Calculated properties

With HISS, we obtain for interstitial O in amorphous In-Zn oxide (In:Zn = 5:1) (at a site where it rests at charge 0 as a peroxide ion, with O bonded to In at 2.19 Å, In at 2.20 Å, In at 2.64 Å, and O bonded to In at 2.13 Å, In at 2.29 Å) (remark: a learned potential made the glass; not checked against measurements, and a related check on crystals missed; one site in one model; includes a lasting rearrangement of the glass) a transition level below conduction band (0/-2) of 0.96 eV and a transition level above valence band (0/-2) of 1.84 eV.
With HSE06 (relaxed in HSE06), we obtain for self-trapped holes (a peroxide at charge +2) in amorphous InGaZnO4 of low density (5.53 g/cm³) (on atoms within a few Å of an O site at the top of the valence band, originally bonded to Ga at 1.95 Å, Zn at 1.97 Å, Zn at 2.04 Å, Zn at 2.08 Å) (remark: a learned potential made the glass; not checked against measurements, and a related check on crystals missed; one site in one model; includes a lasting rearrangement of the glass; a lower form of another sort isn't counted) a transition level below conduction band (+2/+1) of 0.51 eV, a transition level above valence band (+2/+1) of 1.97 eV and a transition level above valence band (+1/0) of 0.32 eV.
With DD-RSH-CAM, we obtain for F at the S position in 2H-MoS2 (P6_3/mmc, no. 194) (remark: a charge may not be stable; this method missed its lab check) a transition level below conduction band (0/-1) of 0.02 eV.
With DFT (r2SCAN), we obtain for interstitial H in amorphous In2O3 (in cells of 150 atoms) (150-atom supercell, sample 6) (remark: a learned potential made the glass; not checked against measurements; the RPA puts such levels lower in energy; the trap may ionise in a larger cell) a transition level below conduction band (+1/-1, between each charge's most stable site) of -1.07 eV.
Calculations on interstitial oxygen in amorphous indium gallium oxide (In:Ga = 1:5) (at a site where it relaxes in charge state 0 to a peroxide ion, with O–Ga bonds of 1.97 and 2.01 Å on one O and 1.92 and 2.02 Å on the other) with hybrid DFT (HSE06) (remark: a learned potential made the glass; not checked against measurements, and a related check on crystals missed; the RPA puts such levels lower in energy; one site in one model; includes a lasting rearrangement of the glass) yield a transition level below conduction band (0/-2) of 1.46 eV.